Simulation summary

With DD-PBE0, we obtain for SSeSr₂ (#160) a calculated smallest direct gap of 4.083 eV.
Calculations on FNa₃O₄Se (#215) with WC (remark: doubtful) yield a harmonic average of the effective mass of holes over crystal directions of 4.742 m_e.